r²SCAN+rVV10 predicts that Si-doped t-HfO2 (P42/nmc, 6.25% Si on cation sites) (film constrained in plane to the (001) net of the polar phase, biaxially strained by 0%, own lowest-energy orientation, alloy modeled by one Hf30Si2O64 SQS) (remark: not checked against measurements; the tetragonal cell is distorted, and is tetragonal only on average) has an ε_∞ (mean) of 4.61.

r²SCAN+rVV10 predicts that Sc- and Cl-doped o-ZrO2 (Pca2₁), Sc on 3.12% of cation sites and Cl on 1.56% of anion sites (fully relaxed, single Zr31ScO63Cl SQS) (remark: not checked against measurements) has an ε_∞ (mean) of 5.08.

PBEsol gives silicon-doped Hf0.5Zr0.5O2, monoclinic P21/c polymorph, 3.12% cation-site doping (fully relaxed, single Zr16Hf15SiO64 SQS) (remark: not checked against measurements) an ε_∞ (mean) of 5.09.

LDA predicts that the tetragonal (P42/nmc) phase of Hf0.5Zr0.5O2 doped with Ba on 6.25% of cation sites, with 3.12% of the O sites vacant for charge compensation (film constrained in plane to the (001) net of the polar phase, biaxially strained by +2%, own lowest-energy orientation, alloy modeled by one Hf15Zr15Ba2O62 SQS) (remark: not checked against measurements; the tetragonal cell is distorted, and is tetragonal only on average) has an ε_∞ (mean) of 5.21.

HSE06 gives the tetragonal (P42/nmc) phase of ZrO2 doped with Sr on 3.12% of cation sites, with 1.56% of the O sites vacant for charge compensation (fully relaxed, single Zr31SrO63 SQS) (remark: not checked against measurements) an ε_∞ (mean) of 4.67.

PBEsol gives the monoclinic P21/c phase of ZrO2 with 12.5% of its cations replaced by Si plane by plane in adjacent cation planes normal to a of the polar phase (Zr28Si4O64 supercell, zero stress) (remark: not checked against measurements) an ε_∞ (mean) of 5.12.

r²SCAN gives the tetragonal P42/nmc phase of HfO2 with 12.5% Si on cation sites, the dopants filling neighbouring cation planes one after another, planes normal to the polar phase's c axis (Hf28Si4O64 supercell, zero stress) (remark: not checked against measurements; the tetragonal cell is distorted, and is tetragonal only on average) an ε_∞ (mean) of 4.53.

r²SCAN predicts that ZrO2:Be (6.25 cat%) in the monoclinic P21/c phase with compensating V_O on 3.12% of sites (fully relaxed, single Zr30Be2O62 SQS) (remark: not checked against measurements) has an ε_∞ (mean) of 4.66.

r²SCAN gives tetragonal (P42/nmc) HfO2 with Mg on 3.12% of the cation sites and compensating vacancies on 1.56% of the O sites (clamped to the polar phase's (111) plane at -2% biaxial strain, in its own lowest orientation, one quasi-random Hf31MgO63 cell) (remark: not checked against measurements; the tetragonal cell is distorted, and is tetragonal only on average) an ε_∞ (mean) of 4.64.

LDA gives Ce-doped t-ZrO2 (P42/nmc, 12.5% Ce on cation sites) (fully relaxed, single Zr28Ce4O64 SQS) (remark: not checked against measurements) an ε_∞ (mean) of 5.92.

LDA gives Si-doped t-Hf0.5Zr0.5O2 (P42/nmc, 6.25% Si on cation sites) (film constrained in plane to the (001) net of the polar phase, biaxially strained by +2%, own lowest-energy orientation, alloy modeled by one Hf15Zr15Si2O64 SQS) (remark: not checked against measurements; the tetragonal cell is distorted, and is tetragonal only on average) an ε_∞ (mean) of 5.12.

PBEsol predicts that Gd,Sc-codoped m-ZrO2 (P21/c), 6.25% Gd and 6.25% Sc per cation site, compensating V_O on 3.12% of O sites (fully relaxed, single Zr28Gd2Sc2O62 SQS) (remark: not checked against measurements) has an ε_∞ (mean) of 5.14.

HSE06 gives vacancy-compensated Y-doped Pca2₁ Hf0.5Zr0.5O2, Y on 18.8% of cation sites and vacancies on 4.69% of O sites (fully relaxed, single Hf13Zr13Y6O61 SQS) (remark: not checked against measurements; the polar phase is strongly distorted; a more distorted form of the stress-free polar phase is lower) an ε_∞ (mean) of 4.34.

HSE06 predicts that vacancy-compensated Gd-doped Pca2₁ ZrO2, Gd on 18.8% of cation sites and vacancies on 4.69% of O sites (fully relaxed, single Zr26Gd6O61 SQS) (remark: not checked against measurements; the polar phase is strongly distorted; a more distorted form of the stress-free polar phase is lower) has an ε_∞ (mean) of 4.50.

LDA gives the tetragonal (P42/nmc) phase of HfO2 doped with Al on 6.25% of cation sites, with 1.56% of the O sites vacant for charge compensation (film constrained in plane to the (001) net of the polar phase, biaxially strained by -2%, own lowest-energy orientation, alloy modeled by one Hf30Al2O63 SQS) (remark: not checked against measurements; the tetragonal cell is distorted, and is tetragonal only on average) an ε_∞ (mean) of 5.04.

LDA predicts that tellurium-doped Hf0.5Zr0.5O2, monoclinic P21/c polymorph, 6.25% cation-site doping (fully relaxed, single Hf15Zr15Te2O64 SQS) (remark: not checked against measurements) has an ε_∞ (mean) of 5.29.

r²SCAN+rVV10 predicts that tetragonal (P42/nmc) Hf0.5Zr0.5O2 with Sc on 6.25% of the cation sites and Ta on 6.25% of the cation sites (stress-free, one quasi-random Hf14Zr14Sc2Ta2O64 cell) (remark: not checked against measurements) has an ε_∞ (mean) of 4.96.

r²SCAN+rVV10 predicts that tetragonal (P42/nmc) HfO2 with Ca on 6.25% of the cation sites and compensating vacancies on 3.12% of the O sites (clamped to the polar phase's (111) plane at 0% biaxial strain, in its own lowest orientation, one quasi-random Hf30Ca2O62 cell) (remark: not checked against measurements; the tetragonal cell is distorted, and is tetragonal only on average) has an ε_∞ (mean) of 4.62.

HSE06 gives titanium-doped Hf0.5Zr0.5O2, monoclinic P21/c polymorph, 25% cation-site doping (fully relaxed, single Hf12Zr12Ti8O64 SQS) (remark: not checked against measurements) an ε_∞ (mean) of 4.71.

PBEsol gives vacancy-compensated Sc-doped Pca2₁ HfO2, Sc on 12.5% of cation sites and vacancies on 3.12% of O sites (fully relaxed, single Hf28Sc4O62 SQS) (remark: not checked against measurements) an ε_∞ (mean) of 5.07.

r²SCAN+rVV10 predicts that tetragonal-phase ZrO2 with space group P42/nmc (ε_xx = ε_yy = 0% referred to the polar phase's (001) plane, this phase's own lowest-energy orientation) (remark: not checked against measurements) has an ε_∞ (mean) of 5.08.

r²SCAN+rVV10 gives the tetragonal (P42/nmc) phase of HfO2 doped with Sr on 3.12% of cation sites, with 1.56% of the O sites vacant for charge compensation (fully relaxed, single Hf31SrO63 SQS) (remark: not checked against measurements; the tetragonal cell is distorted, and is tetragonal only on average; the atoms moved further after the cell was relaxed, which leaves some stress) an ε_∞ (mean) of 4.68.

LDA gives Ge-doped t-Hf0.5Zr0.5O2 (P42/nmc, 6.25% Ge on cation sites) (film constrained in plane to the (001) net of the polar phase, biaxially strained by +2%, own lowest-energy orientation, alloy modeled by one Hf15Zr15Ge2O64 SQS) (remark: not checked against measurements; the tetragonal cell is distorted, and is tetragonal only on average) an ε_∞ (mean) of 5.15.

r²SCAN+rVV10 gives HfO2:Dy (6.25 cat%) in the monoclinic P21/c phase with compensating V_O on 1.56% of sites (fully relaxed, single Hf30Dy2O63 SQS) (remark: not checked against measurements) an ε_∞ (mean) of 4.51.

r²SCAN gives the tetragonal (P42/nmc) phase of HfO2 doped with Sr on 3.12% of cation sites, with 1.56% of the O sites vacant for charge compensation (film constrained in plane to the (111) net of the polar phase, biaxially strained by +1%, own lowest-energy orientation, alloy modeled by one Hf31SrO63 SQS) (remark: not checked against measurements; the tetragonal cell is distorted, and is tetragonal only on average) an ε_∞ (mean) of 4.65.

PBEsol predicts that aluminum and tantalum co-doped HfO2, monoclinic P21/c polymorph, 6.25% and 6.25% of cation sites respectively (fully relaxed, single Hf28Al2Ta2O64 SQS) (remark: not checked against measurements) has an ε_∞ (mean) of 4.96.

r²SCAN+rVV10 predicts that tetragonal (P42/nmc) HfO2 with Sc on 6.25% of the cation sites and compensating vacancies on 1.56% of the O sites (clamped to the polar phase's (001) plane at -3% biaxial strain, in its own lowest orientation, one quasi-random Hf30Sc2O63 cell) (remark: not checked against measurements) has an ε_∞ (mean) of 4.75.

PBEsol gives tetragonal Hf0.5Zr0.5O2 (P42/nmc) whose cation sites are 12.5% Gd and 6.25% Ce and whose O sites are 3.12% vacant for charge compensation (fully relaxed, single Hf13Zr13Gd4Ce2O62 SQS) (remark: not checked against measurements; the tetragonal cell is distorted, and is tetragonal only on average; nearer to cubic than to tetragonal) an ε_∞ (mean) of 5.42.

LDA predicts that Te-doped t-ZrO2 (P42/nmc, 12.5% Te on cation sites) (fully relaxed, single Zr28Te4O64 SQS) (remark: not checked against measurements; the tetragonal cell is distorted, and is tetragonal only on average; the cell is held, and may deform if free; the atoms moved further after the cell was relaxed, which leaves some stress) has an ε_∞ (mean) of 5.93.

HSE06 gives tetragonal ZrO2 (P42/nmc) whose cation sites are 3.12% La and 3.12% Y and whose O sites are 1.56% vacant for charge compensation (fully relaxed, single Zr30LaYO63 SQS) (remark: not checked against measurements) an ε_∞ (mean) of 4.67.

PBEsol predicts that tetragonal (P42/nmc) ZrO2 with Gd on 3.12% of the cation sites and Nb on 3.12% of the cation sites (stress-free, one quasi-random Zr30GdNbO64 cell) (remark: not checked against measurements) has an ε_∞ (mean) of 5.59.

r²SCAN+rVV10 predicts that the tetragonal polymorph of ZrO2 (P42/nmc) with 12.5% of its cation sites taken by Lu and 12.5% by Nb (fully relaxed, single Zr24Lu4Nb4O64 SQS) (remark: not checked against measurements) has an ε_∞ (mean) of 5.10.